Computed values

Formula; Space group; Case; Method; Remark; Result
InGa2AlAs4; I-42m; neutral Li interstitial, 32-atom cell, from the pure elements; MACE-MPA-0 (machine-learned potential); -; energy of formation -0.35 eV
ScSiZr (1 0 0) surface; P4/nmm, no. 129; thickness t = 12.0 Å; hybrid DFT (HSE06); doubtful: it includes the strain energy of another functional's geometry; surface energy σ 1.67 J/m²
Al5Co4Pd (1 1 0) surface; P4/mmm, no. 123; thickness t = 6.0 Å; BEEF-vdW; -; total magnetic moment per atom 0.18 μB/atom
MnTe4Ti; P-3m1, no. 164; tin incorporated on the titanium sublattice, site fraction 1/4; TASK; -; "average DOS within approximately ±0.4 eV of the Fermi level 0.399 states/eV per atom; spin polarization near the Fermi level 36.43 %; max. atomic spin moment m_s 3.953 μ_B"
C4NbTa2Ti (1 0 0) surface; I-4m2, no. 119; thickness t = 11.0 Å; DFT-PBEsol; -; work function 3.70 eV
Ni2RhSc4Zn; R-3m, no. 166; silver incorporated on the rhodium sublattice, site fraction 1/4; hybrid DFT (HSE06); -; average DOS within approximately ±0.4 eV of the Fermi level 0.493 states/eV per atom
Pb2S2SnTe (10-10) surface; P-3m1, no. 164; thickness t = 11.1 Å; SCAN+rVV10; doubtful: it includes the strain energy of another functional's geometry; surface energy σ 0.37 J/m²
Cr8Rh; I4/mmm; -; r²SCAN+rVV10; -; average DOS within approximately ±0.2 eV of the Fermi level 0.907 states/eV per atom